DFT results

## 3C-carborundum, B_i defect, charge +3, no free-carrier scattering, 1e20 defects/cm³
r²SCAN + T-matrix and Boltzmann transport results
remark: this method missed its lab check on dopants that give free carriers; the defect's scattering is probably a little low; may not be converged in the phonon mesh
κL at 200 K: 600 W/mK
κL at 400 K: 244 W/mK
κL at 600 K: 159 W/mK

## rhombohedral ZnInGaO4 (IGZO) (space group R3m), Ca_Zn defect, ordered model, neutral, 1e20 defects/cm³, averaged over directions
HSE06 (partly with r²SCAN force constants) + T-matrix and Boltzmann transport results
remark: the same calculation in r2SCAN missed its lab check; the real, disordered material conducts heat much less well
κL at 200 K: 38.6 W/mK
κL at 400 K: 16.6 W/mK
κL at 600 K: 10.6 W/mK

## cubic C (carbon) (space group Fd-3m), Ga_C defect, charge -1, no free-carrier scattering, 1e20 defects/cm³
PBEsol (partly with r²SCAN force constants) + T-matrix and Boltzmann transport results
remark: the same calculation in r2SCAN missed its lab check on dopants that give free carriers
κL at 200 K: 941 W/mK
κL at 400 K: 506 W/mK
κL at 600 K: 433 W/mK

## cubic BAs (space group F-43m), interstitial Cu, charge +1, no free-carrier scattering, 1e20 defects/cm³
r²SCAN + T-matrix and Boltzmann transport results
remark: this method missed its lab check on dopants that give free carriers
κL at 200 K: 209 W/mK
κL at 400 K: 137 W/mK
κL at 600 K: 109 W/mK